With r2SCAN, we obtain for the (001) surface plane of Fe5Ni6Ge in No. 71 (thickness t = 5.2 Å) a surface energy of 2.5 J/m². With r2SCAN, we obtain for the (001) surface of Ti2NbPd8 in C2/m (18.0 Å film) a surface energy of 1.9 J/m². Calculations on the (10-10) surface of MgLa3Zn4 in R-3m (5.8 Å film) with HSE06 (remark: doubtful: it includes the strain energy of another functional's geometry) yield a surface energy of 0.9 J/m². Calculations on the (100) surface of Pd2ZnIn2 in P4/mbm (10.3 Å film) with rev-vdW-DF2 (remark: doubtful: it includes the strain energy of another functional's geometry) yield a surface energy of 1.4 J/m². Calculations on the (101) surface plane of CsRu2As2 in No. 139 (thickness t = 11.6 Å) with HSE06 (remark: doubtful: it includes the strain energy of another functional's geometry) yield a surface energy of 1.0 J/m². With PBEsol, we obtain for the (001) surface plane of Tl2CO3 in No. 12 (thickness t = 6.4 Å) a surface energy of 0.1 J/m². Calculations on the (010) surface of ThZrTiO6 in Cm (3.9 Å film) with r2SCAN yield a surface energy of 0.9 J/m². With LDA, we obtain for the (100) surface of CdSn4Se5 in I4/m (9.3 Å film) (remark: doubtful: it includes the strain energy of another functional's geometry) a surface energy of 0.5 J/m². With WC, we obtain for the (110) surface plane of AlVO4 in No. 63 (thickness t = 13.6 Å) (remark: doubtful: it includes the strain energy of another functional's geometry) a surface energy of 1.5 J/m². Calculations on the (110) surface plane of Fe4Al3Si in No. 123 (thickness t = 6.0 Å) with PBEsol yield a surface energy of 2.4 J/m². With LDA, we obtain for the (100) surface plane of TaRhCoZn in No. 119 (thickness t = 6.0 Å) (remark: doubtful: it includes the strain energy of another functional's geometry) a surface energy of 3.1 J/m². With MACE-MPA-0 (machine-learned potential), we obtain for the (001) surface plane of Mg4Pt2Ga3 in No. 12 (thickness t = 10.9 Å) a surface energy of 0.8 J/m². With SevenNet-l3i5 (machine-learned potential), we obtain for the (10-11) surface plane of MnGe in No. 191 (thickness t = 10.8 Å) a surface energy of 1.6 J/m². Calculations on the (110) surface plane of MoCr in No. 221 (thickness t = 12.7 Å) with LDA (remark: doubtful: it includes the strain energy of another functional's geometry) yield a surface energy of 3.4 J/m². Calculations on the (110) surface of CaYAuAg in F-43m (10.1 Å film) with PBEsol yield a surface energy of 0.9 J/m². Calculations on the (110) surface of BaCaAu2 in P4/mmm (10.6 Å film) with r2SCAN yield a surface energy of 0.6 J/m². Calculations on the (110) surface plane of Au4Cu in No. 139 (thickness t = 8.1 Å) with HSE06 (remark: doubtful: it includes the strain energy of another functional's geometry) yield a surface energy of 1.0 J/m². As measured, Cu0.2Au0.8 (alloy) has a mean surface energy of 1.14 J/m² (1123 K). With HSE06, we obtain for the (001) surface of Pd6Au5Al in Immm (18.7 Å film) (remark: doubtful: it includes the strain energy of another functional's geometry) a surface energy of 1.1 J/m². With r2SCAN, we obtain for the (11-20) surface plane of FeCoNi3 in No. 160 (thickness t = 8.6 Å) a surface energy of 2.4 J/m². Calculations on the (10-10) surface plane of MgYZn in No. 189 (thickness t = 6.4 Å) with PET-OMAD-S (machine-learned potential) yield a surface energy of 1.2 J/m². Calculations on the (010) surface plane of ZrTaW2C4 in No. 11 (thickness t = 7.8 Å) with optB88-vdW (remark: doubtful: it includes the strain energy of another functional's geometry) yield a surface energy of 3.2 J/m². Calculations on the (101) surface of Au2In in I4/mcm (13.6 Å film) with r²SCAN+D3(BJ)-ATM yield a surface energy of 0.9 J/m². Calculations on the (110) surface of MgFeIr2 in Fm-3m (6.4 Å film) with SevenNet-0 (machine-learned potential) yield a surface energy of 1.7 J/m². With PBEsol, we obtain for the (001) surface plane of Ti2Sn in No. 62 (thickness t = 12.8 Å) a surface energy of 1.9 J/m². Calculations on the (100) surface plane of Mn4Co3Ni in No. 139 (thickness t = 4.0 Å) with r²SCAN+rVV10 (remark: doubtful: it includes the strain energy of another functional's geometry) yield a surface energy of 2.6 J/m². With optB88-vdW, we obtain for the (100) surface plane of TiCo in No. 62 (thickness t = 5.2 Å) (remark: doubtful: it includes the strain energy of another functional's geometry) a surface energy of 2.6 J/m². Calculations on the (11-20) surface plane of CoPdNi4 in No. 156 (thickness t = 5.1 Å) with HSEsol (remark: doubtful: it includes the strain energy of another functional's geometry) yield a surface energy of 1.8 J/m². With BEEF-vdW, we obtain for the (100) surface plane of MgHg2Se3 in No. 44 (thickness t = 10.8 Å) (remark: doubtful: it includes the strain energy of another functional's geometry) a surface energy of 0.3 J/m². With PBEsol, we obtain for the (11-20) surface plane of KMnSbI6 in No. 149 (thickness t = 7.6 Å) a surface energy of 0.1 J/m². With r2SCAN, we obtain for the (100) surface plane of Ta6Ru5Rh in No. 12 (thickness t = 6.2 Å) a surface energy of 3.0 J/m². With PET-OMAD-S (machine-learned potential), we obtain for the (010) surface plane of CuCd2InSe4 in No. 8 (thickness t = 8.4 Å) a surface energy of 0.3 J/m². Calculations on the (010) surface plane of InGaP2 in No. 8 (thickness t = 4.0 Å) with PET-OMat-S+D3(BJ) (machine-learned potential) yield a surface energy of 0.7 J/m².